Simulation summary

| Crystal | Symmetry | Functional | Result |
|---|---|---|---|
| Nb2MoB2 | P4/mbm | PBEsol | λep⟨(ħω)²⟩ 334 meV²; logarithmically averaged phonon energy ħω_log 31.4 meV |
| cubic Y3MgN | Pm-3m | PBEsol | λep⟨(ħω)²⟩ 123 meV²; logarithmically averaged phonon energy ħω_log 13.6 meV |
| trigonal ScNb3In2C2 | P3m1 | PBEsol | λep⟨(ħω)²⟩ 192 meV²; logarithmically averaged phonon energy ħω_log 22.9 meV |
| orthorhombic Sc4CS2 | Cmmm | r²SCAN | λep⟨(ħω)²⟩ 306 meV²; r2SCAN logarithmically averaged phonon energy ħω_log 28.2 meV |
| tetragonal Yb2IrIn8 | P4/mmm | PBEsol | λep⟨(ħω)²⟩ 30 meV²; logarithmically averaged phonon energy ħω_log 9.7 meV |
| trigonal Ti2CBr2 | P-3m1 | PBEsol | λep⟨(ħω)²⟩ 202 meV²; logarithmically averaged phonon energy ħω_log 29.3 meV |
| trigonal NaCaAu2P2 | P-3m1 | PBEsol | λep⟨(ħω)²⟩ 129 meV²; logarithmically averaged phonon energy ħω_log 11.6 meV |
| SrAu2 | Imma | PBEsol | λep⟨(ħω)²⟩ 21 meV²; logarithmically averaged phonon energy ħω_log 7.4 meV |
| B2 YbZn | Pm-3m | PBEsol | λep⟨(ħω)²⟩ 22 meV²; logarithmically averaged phonon energy ħω_log 10.4 meV; thermodynamic critical field μ₀H_c(T = 0 K) 0 mT |
| cubic Li2RhGa | F-43m | PBEsol | λep⟨(ħω)²⟩ 182 meV²; logarithmically averaged phonon energy ħω_log 16.8 meV; thermodynamic critical field μ₀H_c(T = 0 K) 0 mT |
| trigonal LiCaCu2As2 | P-3m1 | PBEsol | λep⟨(ħω)²⟩ 96 meV²; logarithmically averaged phonon energy ħω_log 13.6 meV; thermodynamic critical field μ₀H_c(T = 0 K) 0 mT |
| cubic Pd3AuH | Pm-3m | PBEsol | λep⟨(ħω)²⟩ 229 meV²; logarithmically averaged phonon energy ħω_log 18.2 meV |
| cubic ScIr3B | Pm-3m | PBEsol | λep⟨(ħω)²⟩ 130 meV²; logarithmically averaged phonon energy ħω_log 13.2 meV |
| BaPd5 | P6/mmm | PBEsol | λep⟨(ħω)²⟩ 60 meV²; logarithmically averaged phonon energy ħω_log 10.2 meV |
| hexagonal WC | P-6m2 | PBEsol | λep⟨(ħω)²⟩ 515 meV²; logarithmically averaged phonon energy ħω_log 41.9 meV |
| orthorhombic YbCu2 | Imma | PBEsol | λep⟨(ħω)²⟩ 21 meV²; logarithmically averaged phonon energy ħω_log 11.4 meV |